Computed values

crystal	symmetry	theory	remark	result
GaBP2	P3m1	LDA	-	hole effective mass mh* harmonically averaged over directions 0.313 m0
CsAsS2	R-3m, #166	vdW-DF-C09	-	hole effective mass mh* harmonically averaged over directions 0.543 m0
Li2KCsSe2	P4mm, #99	r2SCAN	-	hole effective mass mh* harmonically averaged over directions 0.977 m0
NbRhGe	F-43m	r2SCAN	-	hole effective mass mh* harmonically averaged over directions 0.427 m0
HgCd2S2Se	P1, #1	HSE06+D3(BJ)	-	hole effective mass mh* harmonically averaged over directions 0.758 m0
Zn2HgCd3Se6	Cm, #8	HSEsol	-	hole effective mass mh* harmonically averaged over directions 0.249 m0
MgLi2SnS4	I-42m	r2SCAN	doubtful	hole effective mass mh* harmonically averaged over directions 0.796 m0
As2S2Se	R-3m, #166	LDA	doubtful	hole effective mass mh* harmonically averaged over directions 0.324 m0
ZnHg3Cd2S6	Cm, #8	PBEsol	doubtful: the gap is so narrow that the bands may be inverted	hole effective mass mh* harmonically averaged over directions 0.128 m0
HgCs2Se	Fm-3m, #225	vdW-DF2	doubtful	hole effective mass mh* harmonically averaged over directions 1.325 m0
Ca6HfS8	Fm-3m	MVS	-	hole effective mass mh* harmonically averaged over directions 0.694 m0
Mg2HgO3	C2/c	MVS	doubtful	hole effective mass mh* harmonically averaged over directions 0.886 m0
Li3TaSSe3	R3m	HSE06	doubtful	hole effective mass mh* harmonically averaged over directions 1.583 m0
SnMg2GeN4	Pc, #7	TASK	-	hole effective mass mh* harmonically averaged over directions 0.654 m0
AlScY2N4	Pmmm, #47	SCAN+rVV10	-	hole effective mass mh* harmonically averaged over directions 0.348 m0
B4AsP3	P6_3mc, #186	r2SCAN	-	hole effective mass mh* harmonically averaged over directions 0.327 m0; frequency of the highest optical mode at Γ in the computed cell 798.5 cm⁻¹; mixing energy relative to BP and BAs in the P63mc structure 6.823 meV/atom
ordered Cd0.8Hg0.2Te	R3m, #160	PBEsol	-	hole effective mass mh* harmonically averaged over directions 0.081 m0
RhAuS2	R-3m, #166	r2SCAN	-	hole effective mass mh* harmonically averaged over directions 0.815 m0
Sr2LiNS	P4/mmm, #123	r2SCAN-L	-	hole effective mass mh* harmonically averaged over directions 0.795 m0
PbSnMo2O8	P2_1, #4	r2SCAN	-	hole effective mass mh* harmonically averaged over directions 2.254 m0; frequency of the highest optical mode at Γ in the computed cell 935.5 cm⁻¹; mixing energy relative to MoSnO4 and MoPbO4 in the P213 structure -1.335 meV/atom
HfHgF6	R-3, #148	SCAN+rVV10	doubtful: it relaxed to a cell whose proportions differ from the given one's by over 8%	hole effective mass mh* harmonically averaged over directions 1.933 m0
Al2Cu2STe3	C2, #5	mBEEF	-	hole effective mass mh* harmonically averaged over directions 0.372 m0
ordered AlP0.75As0.25	I-42m, #121	PBEsol	-	hole effective mass mh* harmonically averaged over directions 0.318 m0; Voigt–Reuss–Hill shear modulus 44.08 GPa; Young's modulus (Voigt–Reuss–Hill average) 112.4 GPa; elastic modulus C11 122.7 GPa; elastic modulus C12 63.28 GPa
InKRb2I2Br2	P2/m, #10	optB88-vdW	doubtful	hole effective mass mh* harmonically averaged over directions 1.397 m0